{"formula": "InAsTe", "sg": "Pnma", "case": "elements: As and In", "xc": "r²SCAN+rVV10", "formation energy E_f of the most favorable As–In swap defect [eV]": 1.48}